DFT results

When the reaction SiCl3* → SiCl2* + Cl* (decomposition of an adsorbed fragment; the group's Cl moves to a surface Si atom that is two bonds from its site, and its Si atom bonds to a surface Ge atom that is two bonds from its site) at the two atoms of one dimer (Si-SiCl3 and Si-Cl) on otherwise clean Si0.5Ge0.5(001)(2×1) of an unrelaxed epilayer lattice-locked to silicon, −2.0% biaxial strain (surface supercell of 2.36 nm²) is calculated with r2SCAN+rVV10 (remark: a state with two lone dangling bonds may have a lower, spin-polarized form; one random arrangement of the alloy; the reference surface relaxed to a lower form), the interatomic distance of the newly created Cl-Si bond in the reaction product is 2.07 Å and the interatomic distance of the newly created Si-Ge bond in the reaction product is 2.47 Å.
We ran r2SCAN+rVV10 on the reaction SiCl3* → SiCl2* + Cl* (decomposition of an adsorbed fragment; the group's Cl moves to a surface Si atom that is two bonds from its site, and its Si atom bonds to a surface Si atom that is two bonds from its site) at the two atoms of one dimer (Si-SiCl3 and Si-Cl) on (001)-(2×1) surface of Si, clean away from the reaction site (surface supercell of 2.36 nm²) (remark: a state with two lone dangling bonds may have a lower, spin-polarized form) and found that its interatomic distance of the newly created Cl-Si bond in the reaction product is 2.07 Å and its new Si-Si bond length in the product is 2.42 Å.
When the reaction HfCl4 → HfCl3* + Cl* on a-SiO2 substrate with 4.1 Si-CH3 sites per square nanometre (supercell area of 1.45 nm²) is calculated with r2SCAN+rVV10 (remark: may include the release of crowding strain; one patch of a glass that a learned potential made; the slab may have a lower form), the interatomic distance across the newly formed Cl–Si bond in the relaxed product is 2.05 Å.